Relaxed structures from a DFT study of these cases:
- an O vacancy with added NH near the interface of Al2O3 on Si(001)
- an O vacancy near the interface of Al2O3 on Si(001)

They can include metastable forms and reference structures, such as a clean host or a free molecule. Learned potentials proposed many of the starting structures, and made any amorphous part.

A periodic cell (Al54H5NO92Si104, charge -2), relaxed in r2SCAN:
256
Lattice="10.8885 0 0 0 10.8885 0 0.0498 0.3116 31.9149" pbc="T T T"
O 1.458 4.249 0.026
O 4.041 7.09 0.106
Si 0.244 5.3 0.541
Si 6.009 10.431 0.511
Si 8.369 2.582 0.569
Si 5.112 5.92 0.552
Si 10.699 0.442 0.706
Si 2.566 3.197 0.711
Si 3.053 8.25 0.73
Si 7.74 8.765 0.655
Si 1.392 6.96 1.825
Si 6.875 1.334 1.86
Si 9.572 4.167 1.887
Si 6.81 6.973 1.854
Si 9.5 9.697 1.9
Si 1.437 1.554 1.971
Si 4.11 4.343 2.001
Si 4.32 9.675 2.015
Si 2.852 0.157 3.241
Si 5.52 2.836 3.163
Si 8.213 5.592 3.172
Si 0.042 8.311 3.186
Si 0.012 2.856 3.332
Si 2.714 5.66 3.328
Si 8.216 0.135 3.365
Si 5.55 8.264 3.388
Si 4.165 1.535 4.614
Si 6.867 4.213 4.554
Si 9.567 6.955 4.576
Si 1.428 9.673 4.56
Si 9.578 1.501 4.698
Si 1.388 4.245 4.659
Si 4.115 6.956 4.692
Si 6.89 9.637 4.723
Si 0.085 0.126 5.963
Si 5.496 0.157 5.991
Si 2.781 2.869 5.968
Si 8.206 2.888 5.979
Si 0.027 5.614 5.977
Si 5.503 5.556 5.951
Si 2.758 8.336 5.984
Si 8.259 8.276 6.019
Si 1.425 1.493 7.336
Si 6.865 1.515 7.348
Si 4.146 4.22 7.324
Si 9.569 4.242 7.344
Si 6.858 6.914 7.34
Si 1.41 6.962 7.341
Si 4.124 9.679 7.348
Si 9.624 9.665 7.339
Si 2.766 0.135 8.699
Si 8.249 0.141 8.671
Si 0.047 2.855 8.671
Si 5.498 2.874 8.673
Si 2.791 5.588 8.663
Si 8.219 5.585 8.705
Si 0.071 8.32 8.694
Si 5.494 8.295 8.672
Si 4.153 1.497 10.01
Si 1.419 4.223 10.013
Si 9.582 6.981 10.034
Si 6.885 9.654 10.021
Si 9.586 1.498 10.071
Si 6.858 4.216 10.053
Si 4.149 6.929 10.058
Si 1.409 9.662 10.083
Si 5.538 0.16 11.33
Si 2.78 2.835 11.327
Si 0.065 5.616 11.328
Si 0.042 0.13 11.436
Si 8.184 2.842 11.411
Si 5.549 5.597 11.417
Si 2.772 8.274 11.401
Si 8.222 8.305 11.408
Si 4.21 9.661 12.645
Si 1.46 1.493 12.732
Si 4.171 4.16 12.667
Si 9.549 4.301 12.657
Si 6.824 1.476 12.808
Si 1.388 6.916 12.769
Si 6.919 6.948 12.829
Si 9.527 9.672 12.823
Si 0.052 2.962 13.902
Si 2.827 5.495 13.98
Si 2.876 10.976 14.005
Si 5.432 2.83 14.138
Si 10.881 8.261 14.134
Si 5.55 8.398 14.068
Si 8.307 5.575 14.191
Si 8.089 10.977 14.23
Si 9.694 1.497 15.218
Si 4.168 6.948 15.227
Si 1.447 4.162 15.346
Si 1.487 9.622 15.315
Si 4.092 1.433 15.535
Si 6.821 4.213 15.459
Si 9.6 6.947 15.68
Si 6.718 9.664 15.729
Si 0.525 0.534 16.373
H 9.118 2.43 16.362
Si 2.159 2.253 16.537
Si 5.703 5.9 16.613
Si 2.693 8.095 16.582
Si 0.516 5.789 16.729
Si 7.96 8.102 17.031
Si 5.573 0.444 17.102
Si 7.651 2.847 17.176
O 1.589 6.983 17.156
O 6.85 6.887 17.323
N 6.949 1.376 17.513
H 4.919 5.317 17.723
H 10.911 0.299 17.762
O 3.573 8.697 17.785
O 2.183 2.356 18.217
O 0.423 5.043 18.201
O 8.499 8.748 18.418
O 8.199 3.498 18.517
O 5.068 0.343 18.728
Al 1.081 3.635 19.217
Al 1.613 0.875 19.275
O 1.48 10.051 19.285
Al 7.018 0.926 19.36
Al 3.712 8.303 19.449
O 2.525 4.686 19.566
O 5.414 7.651 19.609
O 8.781 0.636 19.661
O 0.339 2.074 19.683
Al 1.158 6.062 19.721
O 5.456 4.709 19.853
O 7.913 5.668 19.904
Al 8.63 9.676 19.932
Al 6.256 6.203 20.017
O 2.237 7.493 20.007
O 10.686 7.218 20.097
Al 7.564 3.826 20.19
O 6.878 10.199 20.309
Al 4.425 0.221 20.407
O 6.572 2.296 20.357
Al 0.847 8.796 20.351
O 2.874 1.065 20.525
Al 9.83 1.641 20.641
Al 3.915 4.44 20.564
O 0.321 4.685 20.585
Al 9.11 6.686 20.715
O 4.254 9.414 20.73
O 10.159 9.632 20.819
Al 6.004 8.754 20.971
O 8.061 8.15 21.108
O 9.064 3.177 21.182
O 4.131 3.057 21.637
O 6.1 6.631 21.791
O 5.194 0.744 21.951
O 3.403 5.509 21.997
O 10.61 0.954 22.057
Al 2.826 1.906 22.073
Al 5.84 2.505 22.075
O 6.919 4.074 22.078
Al 10.417 4.46 22.127
O 1.372 9.226 22.118
O 9.086 5.732 22.247
O 1.53 3.107 22.401
Al 10.642 10.054 22.518
Al 4.645 6.482 22.748
O 6.201 9.158 22.751
O 7.354 1.688 22.939
Al 8.194 8.472 22.901
Al 6.65 10.951 22.921
Al 8.321 3.135 22.986
Al 2.167 4.653 22.965
O 0.714 5.614 23.062
Al 7.214 5.602 23.101
O 9.984 8.324 23.195
O 3.973 7.973 23.281
O 8.335 10.24 23.275
O 2.185 0.895 23.354
Al 2.419 8.782 23.415
Al 0.435 1.841 23.508
O 10.068 3.197 23.455
Al 10.892 6.999 23.946
O 5.279 2.745 23.985
O 5.476 5.591 23.995
O 7.644 7.172 23.971
O 7.945 4.371 24.319
Al 4.975 9.188 24.289
O 10.752 10.828 24.255
O 2.986 4.144 24.425
O 5.719 10.841 24.522
O 1.454 7.851 24.578
Al 4.741 4.225 24.712
O 3.188 9.756 24.755
Al 9.136 10.502 24.85
Al 2.132 0.461 25.105
Al 5.066 1.439 25.108
O 1.037 2.08 25.302
O 10.244 6.173 25.366
Al 8.868 5.075 25.604
O 3.438 1.59 25.728
Al 7.397 7.695 25.661
O 5.707 8.303 25.662
O 8.549 9.065 25.717
Al 2.309 3.188 25.862
O 8.557 0.631 26.197
Al 2.003 8.46 26.194
O 4.481 4.358 26.494
O 1.844 4.94 26.531
O 7.717 6.111 26.458
O 1.424 10.24 26.453
O 5.874 2.036 26.579
O 9.869 4.234 26.822
O 3.467 7.45 26.772
Al 0.282 5.759 26.918
Al 3.376 5.716 27.076
Al 7.355 1.392 27.192
O 0.8 7.537 27.181
Al 5.179 8.122 27.431
Al 8.224 9.769 27.379
Al 4.718 2.881 27.691
O 7.251 8.301 27.695
O 2.722 2.921 27.758
Al 0.408 10.87 27.773
Al 9.677 2.991 28.014
O 9.93 9.734 27.972
O 7.963 2.667 28.193
Al 7.616 6.601 28.186
O 7.048 10.905 28.225
O 5.653 6.557 28.278
O 10.61 1.527 28.355
O 4.682 9.446 28.383
O 9.442 6.894 28.533
Al 10.645 8.143 28.486
O 0.523 5.24 28.684
O 4.425 1.37 28.784
Al 1.904 4.207 28.933
O 3.312 5.296 28.861
O 1.804 10.951 28.947
Al 2.695 1.558 28.966
O 5.599 3.795 28.962
Al 5.45 10.769 29.14
O 7.963 5.238 29.306
Al 4.999 5.417 29.436
Al 7.279 3.653 29.552
Al 9.819 5.422 29.635
O 9.916 3.532 29.695
O 1.637 2.695 29.917
O 0.579 8.597 29.877
Al 10.838 2.081 30.219
Al 1.411 9.95 30.398
O 5.709 10.929 30.85
O 0.4 0.429 31.046
O 5.535 5.556 31.046
O 7.545 3.163 31.163
O 10.312 6.031 31.172
H 8.204 8.706 31.178
H 3.431 2.891 31.537
O 2.643 9.606 31.499
O 9.788 1.986 31.881

A periodic cell (Al54H5NO92Si104), relaxed in r2SCAN:
256
Lattice="10.8885 0 0 0 10.8885 0 0.0498 0.3116 31.9149" pbc="T T T"
O 1.454 4.252 0.021
O 4.036 7.094 0.101
Si 0.239 5.301 0.522
Si 5.107 5.922 0.532
Si 6.002 10.435 0.49
Si 8.366 2.582 0.55
Si 7.734 8.768 0.633
Si 10.693 0.44 0.685
Si 2.563 3.196 0.689
Si 3.044 8.256 0.71
Si 6.864 1.341 1.841
Si 1.383 6.966 1.804
Si 6.806 6.977 1.834
Si 9.567 4.169 1.87
Si 9.49 9.698 1.882
Si 1.431 1.556 1.952
Si 4.103 4.346 1.981
Si 4.311 9.683 1.995
Si 2.842 0.162 3.229
Si 5.514 2.845 3.15
Si 8.207 5.595 3.158
Si 0.035 8.318 3.171
Si 8.205 0.14 3.348
Si 0.008 2.861 3.318
Si 2.708 5.666 3.31
Si 5.543 8.273 3.368
Si 6.858 4.223 4.541
Si 1.418 9.681 4.547
Si 4.155 1.543 4.596
Si 1.383 4.253 4.641
Si 9.559 6.962 4.56
Si 9.568 1.506 4.68
Si 4.108 6.965 4.672
Si 6.88 9.646 4.705
Si 5.495 5.567 5.948
Si 0.074 0.132 5.963
Si 5.49 0.164 5.986
Si 2.772 2.882 5.965
Si 8.196 2.897 5.977
Si 0.021 5.618 5.971
Si 2.75 8.346 5.979
Si 8.247 8.288 6.012
Si 1.416 1.506 7.332
Si 6.852 1.524 7.348
Si 4.137 4.231 7.323
Si 9.561 4.252 7.34
Si 6.85 6.927 7.337
Si 1.4 6.972 7.336
Si 4.113 9.693 7.344
Si 9.611 9.672 7.339
Si 2.759 0.152 8.714
Si 8.238 0.151 8.685
Si 0.037 2.869 8.685
Si 5.483 2.886 8.694
Si 2.781 5.599 8.675
Si 8.211 5.594 8.717
Si 0.059 8.329 8.71
Si 5.486 8.314 8.683
Si 4.131 1.519 10.044
Si 1.41 4.237 10.028
Si 6.87 9.674 10.036
Si 9.572 1.511 10.082
Si 6.851 4.227 10.068
Si 4.138 6.946 10.061
Si 9.572 6.986 10.055
Si 1.397 9.681 10.092
Si 5.533 0.183 11.374
Si 2.756 2.864 11.389
Si 8.179 2.856 11.443
Si 0.053 5.616 11.372
Si 5.533 5.612 11.434
Si 2.768 8.301 11.418
Si 8.211 8.325 11.437
Si 0.025 0.141 11.468
Si 4.168 4.192 12.711
Si 9.548 4.289 12.707
Si 4.193 9.685 12.677
Si 1.407 1.521 12.789
Si 1.388 6.943 12.783
Si 6.902 6.959 12.842
Si 6.839 1.487 12.855
Si 9.506 9.697 12.854
Si 10.846 2.925 14.048
Si 2.827 5.542 14.032
Si 2.863 11.009 14.047
Si 5.549 8.421 14.103
Si 5.458 2.874 14.181
Si 8.268 5.566 14.219
Si 10.865 8.281 14.153
Si 8.148 0.146 14.31
Si 4.187 6.976 15.293
Si 1.438 9.677 15.34
Si 1.428 4.198 15.354
Si 9.495 1.682 15.541
Si 4.11 1.466 15.553
Si 6.873 4.172 15.554
Si 9.579 6.953 15.669
Si 6.729 9.69 15.743
Si 0.491 0.638 16.38
Si 2.184 2.31 16.545
Si 5.731 5.881 16.647
Si 2.644 8.118 16.59
Si 0.478 5.797 16.74
Si 7.972 8.114 17.032
Si 5.578 0.459 17.128
Si 7.931 2.675 17.11
O 1.548 7.002 17.143
O 6.878 6.891 17.311
N 6.959 1.345 17.543
H 0.217 0.403 17.838
H 4.926 5.345 17.764
O 3.335 8.793 17.908
O 2.182 2.387 18.23
O 0.397 5.058 18.21
O 8.551 8.732 18.412
O 8.363 3.367 18.505
H 2.054 9.601 18.571
O 4.999 0.315 18.711
Al 1.607 0.939 19.246
Al 1.025 3.645 19.228
O 1.446 10.003 19.246
Al 7.05 0.906 19.365
O 5.45 7.603 19.536
Al 3.769 8.186 19.487
O 2.479 4.683 19.58
O 8.801 0.598 19.688
O 0.33 2.065 19.697
Al 1.142 6.031 19.747
O 5.387 4.689 19.826
O 7.908 5.609 19.874
Al 8.641 9.645 19.933
Al 6.244 6.133 20.008
O 2.223 7.477 20.023
Al 7.655 3.759 20.137
O 10.677 7.183 20.13
O 6.598 2.286 20.339
O 6.872 10.153 20.264
Al 4.439 11.05 20.407
O 2.837 0.959 20.521
Al 0.816 8.692 20.456
Al 3.878 4.406 20.565
O 0.269 4.669 20.584
Al 9.828 1.618 20.666
Al 9.092 6.628 20.718
O 4.274 9.342 20.725
O 10.197 9.624 20.802
Al 6.046 8.684 20.97
O 8.08 8.124 21.096
O 9.077 3.149 21.201
O 4.107 2.996 21.592
O 6.077 6.659 21.749
O 5.212 0.714 21.922
Al 5.841 2.493 22.047
O 3.398 5.482 21.996
O 10.633 0.931 22.056
Al 2.798 1.869 22.057
O 6.917 4.063 22.064
O 1.38 9.214 22.126
Al 10.417 4.428 22.152
O 9.07 5.695 22.248
O 1.52 3.093 22.385
Al 10.622 10.045 22.539
Al 4.639 6.467 22.738
O 6.232 9.138 22.743
O 7.356 1.669 22.922
Al 8.198 8.45 22.904
Al 6.662 10.932 22.907
Al 8.31 3.119 22.996
Al 2.163 4.63 22.973
O 0.712 5.599 23.057
Al 7.218 5.572 23.108
O 9.996 8.299 23.176
O 8.37 10.228 23.236
O 3.98 7.962 23.271
O 2.18 0.873 23.353
Al 2.433 8.776 23.431
Al 0.428 1.809 23.534
O 10.062 3.166 23.471
O 5.274 2.731 23.953
O 5.482 5.57 23.966
Al 10.901 6.986 23.956
O 7.644 7.148 23.962
O 7.939 4.348 24.325
Al 4.987 9.176 24.285
O 10.741 10.824 24.258
O 2.988 4.127 24.422
O 5.739 10.828 24.505
O 1.46 7.845 24.58
Al 4.747 4.207 24.7
O 3.213 9.756 24.742
Al 9.122 10.502 24.843
Al 2.164 0.45 25.111
Al 5.083 1.429 25.089
O 1.05 2.058 25.309
O 10.243 6.16 25.364
Al 8.867 5.059 25.605
O 3.459 1.583 25.718
Al 7.395 7.678 25.657
O 5.706 8.283 25.652
O 8.535 9.061 25.691
Al 2.316 3.176 25.863
O 8.557 0.627 26.188
Al 2.001 8.442 26.208
O 1.438 10.224 26.442
O 4.485 4.348 26.48
O 1.844 4.927 26.53
O 7.714 6.095 26.451
O 5.885 2.034 26.557
O 9.872 4.223 26.819
O 3.468 7.439 26.765
Al 0.28 5.746 26.92
Al 3.38 5.704 27.065
Al 7.356 1.383 27.184
O 0.798 7.523 27.184
Al 5.179 8.11 27.422
Al 8.222 9.758 27.364
O 2.725 2.908 27.745
Al 4.723 2.869 27.674
O 7.254 8.288 27.678
Al 0.407 10.862 27.75
Al 9.675 2.98 28.006
O 9.932 9.723 27.95
O 7.963 2.655 28.188
Al 7.614 6.589 28.178
O 7.047 10.892 28.211
O 10.612 1.518 28.344
O 5.655 6.547 28.269
O 4.68 9.43 28.378
O 9.439 6.882 28.524
Al 10.638 8.134 28.483
O 0.522 5.227 28.684
O 4.428 1.358 28.765
O 3.313 5.285 28.85
Al 1.907 4.197 28.911
O 1.799 10.942 28.933
Al 2.699 1.546 28.951
O 5.597 3.782 28.952
Al 5.45 10.758 29.12
O 7.96 5.227 29.301
Al 4.999 5.404 29.421
Al 7.276 3.642 29.538
Al 9.815 5.411 29.623
O 9.912 3.519 29.691
O 1.645 2.687 29.908
O 0.562 8.589 29.882
Al 10.846 2.073 30.193
Al 1.404 9.944 30.378
O 5.704 10.927 30.835
O 0.393 0.426 31.034
O 5.528 5.551 31.035
O 7.534 3.16 31.156
O 10.297 6.027 31.165
H 8.203 8.705 31.162
H 3.436 2.886 31.528
O 2.634 9.616 31.491
O 9.784 1.985 31.882

A periodic cell (Al54H5NO92Si104, net moment 2 μB), relaxed in r2SCAN:
256
Lattice="10.8885 0 0 0 10.8885 0 0.0498 0.3116 31.9149" pbc="T T T"
O 1.441 4.239 0.048
O 4.029 7.095 0.111
Si 8.364 2.58 0.548
Si 0.229 5.292 0.531
Si 5.1 5.921 0.53
Si 5.999 10.426 0.494
Si 7.732 8.759 0.638
Si 10.692 0.441 0.675
Si 2.557 3.184 0.695
Si 3.035 8.256 0.715
Si 6.863 1.334 1.84
Si 1.378 6.959 1.807
Si 6.8 6.97 1.84
Si 9.56 4.161 1.881
Si 9.491 9.694 1.877
Si 1.427 1.546 1.959
Si 4.102 4.338 1.979
Si 4.307 9.676 2.003
Si 5.513 2.837 3.15
Si 2.837 0.154 3.237
Si 8.2 5.588 3.165
Si 0.03 8.312 3.171
Si 8.205 0.133 3.345
Si 0.006 2.851 3.326
Si 2.705 5.657 3.308
Si 5.54 8.264 3.375
Si 6.854 4.211 4.546
Si 4.155 1.537 4.599
Si 1.385 4.245 4.644
Si 9.556 6.955 4.562
Si 1.413 9.668 4.552
Si 9.565 1.492 4.684
Si 4.104 6.952 4.674
Si 6.881 9.638 4.706
Si 0.067 0.115 5.972
Si 5.49 0.155 5.988
Si 2.775 2.877 5.971
Si 8.194 2.884 5.98
Si 0.021 5.61 5.973
Si 5.49 5.554 5.953
Si 2.747 8.333 5.982
Si 8.246 8.28 6.017
Si 1.415 1.495 7.325
Si 4.139 4.222 7.34
Si 9.563 4.239 7.339
Si 6.847 6.915 7.335
Si 1.399 6.961 7.342
Si 4.113 9.68 7.342
Si 6.853 1.513 7.353
Si 9.605 9.656 7.357
Si 2.757 0.141 8.707
Si 8.23 0.14 8.703
Si 0.04 2.853 8.684
Si 5.492 2.873 8.712
Si 2.778 5.593 8.691
Si 8.21 5.581 8.714
Si 0.059 8.309 8.729
Si 5.486 8.3 8.685
Si 4.128 1.499 10.04
Si 1.409 4.218 10.03
Si 6.857 9.657 10.048
Si 9.578 1.502 10.086
Si 6.871 4.216 10.08
Si 4.139 6.944 10.073
Si 9.568 6.954 10.065
Si 1.4 9.678 10.091
Si 5.506 0.157 11.392
Si 2.76 2.844 11.393
Si 0.038 5.568 11.392
Si 5.54 5.599 11.439
Si 2.77 8.313 11.431
Si 8.214 8.311 11.442
Si 0.029 0.134 11.481
Si 8.21 2.85 11.47
Si 4.179 4.167 12.702
Si 1.377 6.933 12.742
Si 4.159 9.698 12.74
Si 1.412 1.515 12.8
Si 6.841 1.468 12.826
Si 9.587 4.237 12.793
Si 6.906 6.947 12.842
Si 9.514 9.681 12.855
Si 2.824 5.548 13.982
Si 2.811 0.151 14.129
Si 5.542 8.402 14.119
Si 5.484 2.848 14.181
Si 0.025 2.865 14.165
Si 8.27 5.558 14.244
Si 10.879 8.252 14.152
Si 8.14 0.139 14.3
Si 4.162 6.945 15.258
Si 1.509 4.229 15.374
Si 1.414 9.65 15.369
Si 4.126 1.488 15.574
Si 9.511 1.597 15.58
Si 6.867 4.165 15.556
Si 9.579 6.95 15.679
Si 6.735 9.683 15.727
Si 2.676 8.121 16.618
Si 5.684 5.858 16.657
Si 10.863 10.928 16.658
Si 2.924 3.031 16.812
Si 0.506 5.819 16.754
Si 7.944 2.665 17.121
Si 7.935 8.094 17.061
Si 5.587 0.455 17.15
O 1.556 7.027 17.154
O 6.833 6.884 17.275
H 0.865 0.919 17.44
N 6.974 1.336 17.534
H 10.058 10.078 17.546
H 4.893 5.336 17.785
O 3.588 8.696 17.797
O 2.182 2.447 18.171
O 0.404 5.058 18.195
O 8.37 3.381 18.493
O 8.456 8.692 18.458
O 5.022 0.334 18.719
Al 1.626 0.869 19.205
Al 1.02 3.65 19.234
O 1.432 10.049 19.224
Al 7.052 0.915 19.386
Al 3.739 8.264 19.461
O 0.351 2.053 19.64
O 2.472 4.69 19.592
O 5.44 7.624 19.601
O 8.803 0.602 19.663
O 5.374 4.721 19.823
Al 1.146 6.066 19.759
O 7.91 5.622 19.869
Al 6.245 6.154 20.049
O 2.236 7.492 19.994
Al 8.626 9.645 19.962
Al 7.676 3.774 20.147
O 10.678 7.221 20.087
O 6.596 2.313 20.323
Al 0.846 8.803 20.34
O 6.876 10.183 20.292
Al 4.413 0.2 20.411
O 2.86 1.051 20.485
Al 9.864 1.606 20.634
Al 3.875 4.439 20.58
O 0.252 4.693 20.568
Al 9.11 6.647 20.706
O 4.262 9.389 20.726
O 10.161 9.619 20.823
Al 6.018 8.728 20.971
O 8.065 8.124 21.105
O 9.097 3.137 21.184
O 4.115 3.038 21.62
O 6.103 6.618 21.795
O 5.212 0.74 21.918
O 10.643 0.937 22.046
Al 2.787 1.909 22.037
Al 5.845 2.509 22.047
O 3.394 5.507 22.011
O 6.936 4.064 22.056
Al 10.428 4.432 22.146
O 1.385 9.223 22.103
O 9.082 5.704 22.238
O 1.507 3.129 22.371
Al 10.651 10.04 22.52
O 6.21 9.147 22.741
Al 4.649 6.469 22.757
O 7.356 1.676 22.915
Al 8.203 8.456 22.901
Al 6.656 10.942 22.907
Al 8.319 3.12 22.987
Al 2.165 4.649 22.983
O 0.711 5.609 23.055
Al 7.221 5.583 23.099
O 9.995 8.316 23.192
O 2.179 0.91 23.338
O 3.982 7.964 23.273
O 8.343 10.228 23.259
Al 2.429 8.772 23.403
Al 0.424 1.812 23.523
O 10.064 3.172 23.469
Al 10.9 6.996 23.947
O 5.285 2.741 23.963
O 5.483 5.577 23.995
O 7.653 7.156 23.966
O 10.748 10.829 24.248
O 7.946 4.356 24.317
Al 4.982 9.183 24.278
O 2.984 4.137 24.435
O 5.731 10.834 24.505
O 1.465 7.845 24.57
Al 4.749 4.211 24.708
O 3.201 9.763 24.722
Al 9.133 10.492 24.84
Al 2.155 0.449 25.088
Al 5.078 1.434 25.085
O 1.041 2.059 25.309
O 10.254 6.163 25.361
Al 8.87 5.07 25.596
O 3.452 1.581 25.706
Al 7.399 7.687 25.652
O 5.712 8.3 25.653
O 8.555 9.055 25.709
Al 2.318 3.161 25.857
O 8.564 0.618 26.194
Al 2.003 8.447 26.191
O 1.439 10.228 26.435
O 4.495 4.35 26.488
O 7.723 6.107 26.453
O 5.88 2.025 26.563
O 1.849 4.912 26.571
O 9.87 4.233 26.818
O 3.471 7.444 26.758
Al 0.28 5.754 26.917
Al 3.396 5.711 27.062
Al 7.357 1.379 27.179
O 0.802 7.53 27.182
Al 5.186 8.119 27.42
Al 8.231 9.761 27.37
O 2.74 2.895 27.734
Al 4.73 2.87 27.677
O 7.25 8.299 27.69
Al 0.411 10.872 27.737
Al 9.672 2.986 27.997
O 9.942 9.733 27.967
O 7.962 2.655 28.182
Al 7.616 6.599 28.177
O 7.053 10.896 28.22
O 10.619 1.529 28.335
O 5.655 6.55 28.266
O 4.679 9.431 28.387
O 9.437 6.899 28.54
Al 10.648 8.14 28.486
O 0.512 5.239 28.688
O 4.434 1.36 28.779
O 3.318 5.287 28.846
Al 2.705 1.549 28.949
Al 1.906 4.204 28.851
O 1.799 10.947 28.932
O 5.602 3.782 28.958
Al 5.454 10.759 29.12
O 7.959 5.233 29.3
Al 5.002 5.405 29.415
Al 7.284 3.644 29.533
Al 9.812 5.418 29.622
O 9.903 3.52 29.688
O 1.647 2.705 29.889
O 0.572 8.58 29.893
Al 10.855 2.083 30.174
Al 1.406 9.946 30.372
O 5.702 10.917 30.843
O 0.396 0.436 31.029
O 5.524 5.558 31.035
O 7.53 3.166 31.159
O 10.285 6.015 31.178
H 8.198 8.692 31.168
H 3.42 2.869 31.532
O 2.621 9.626 31.508
O 9.783 1.988 31.886
